Computed values

Crystal	Space group	Case	Method	Remark	Result
SrRh6As4	P-6m2, #187	r2SCAN-relaxed structure	DFT-HSE06	-	G/A (ballistic) across (0001) 0.414 ×10¹⁵ S/m²; G/A (ballistic) across (10-10) 0.380 ×10¹⁵ S/m²; G/A (ballistic) across (11-20) 0.389 ×10¹⁵ S/m²; G/A (ballistic) across (10-11) 0.397 ×10¹⁵ S/m²
Hg2Cd	I4/mmm, #139	r2SCAN-relaxed structure	LAK	the lattice has imaginary phonons at 295 K in one or more functionals	G/A (ballistic) across (001) 0.711 ×10¹⁵ S/m²; G/A (ballistic) across (100) 0.573 ×10¹⁵ S/m²; G/A (ballistic) across (110) 0.576 ×10¹⁵ S/m²; G/A (ballistic) across (101) 0.625 ×10¹⁵ S/m²; G/A (ballistic) across (111) 0.604 ×10¹⁵ S/m²
Sr2Cu6P5	I4/mmm, #139	r2SCAN-relaxed structure	DFT-HSE06	-	G/A (ballistic) across (001) 0.173 ×10¹⁵ S/m²; G/A (ballistic) across (100) 0.235 ×10¹⁵ S/m²; G/A (ballistic) across (110) 0.226 ×10¹⁵ S/m²; G/A (ballistic) across (101) 0.236 ×10¹⁵ S/m²; G/A (ballistic) across (111) 0.226 ×10¹⁵ S/m²
dihafnium silicide (Hf2Si)	I4/mcm, #140	r2SCAN-relaxed structure	LAK	-	G/A (ballistic) across (001) 0.486 ×10¹⁵ S/m²; G/A (ballistic) across (100) 0.261 ×10¹⁵ S/m²; G/A (ballistic) across (110) 0.254 ×10¹⁵ S/m²; G/A (ballistic) across (101) 0.428 ×10¹⁵ S/m²; G/A (ballistic) across (111) 0.391 ×10¹⁵ S/m²
L21 Pd2ScAl	-	-	DFT-PBEsol	not checked against measurements; the lattice has imaginary phonons at 295 K in one or more functionals	G/A (ballistic) across (001) 0.673 ×10¹⁵ S/m²; G/A (ballistic) across (110) 0.785 ×10¹⁵ S/m²; G/A (ballistic) across (111) 0.857 ×10¹⁵ S/m²; direction-averaged specific Sharvin conductance 0.780 ×10¹⁵ S/m²
YSn2	Cmcm, #63	after r2SCAN structural relaxation, unit cell with c < a < b	DFT-r2SCAN	-	G/A (ballistic) across (111) 0.482 ×10¹⁵ S/m²
beta-AuCd	-	-	DFT-PBEsol	not checked against measurements; the lattice has imaginary phonons at 295 K in one or more functionals	G/A (ballistic) across (001) 0.830 ×10¹⁵ S/m²; G/A (ballistic) across (110) 0.808 ×10¹⁵ S/m²; G/A (ballistic) across (111) 0.840 ×10¹⁵ S/m²; direction-averaged specific Sharvin conductance 0.821 ×10¹⁵ S/m²
HfNi2Si2	I4/mmm, #139	r2SCAN-relaxed structure	DFT-r2SCAN	-	G/A (ballistic) across (001) 0.913 ×10¹⁵ S/m²; G/A (ballistic) across (100) 0.694 ×10¹⁵ S/m²; G/A (ballistic) across (110) 0.662 ×10¹⁵ S/m²; G/A (ballistic) across (101) 0.740 ×10¹⁵ S/m²; G/A (ballistic) across (111) 0.674 ×10¹⁵ S/m²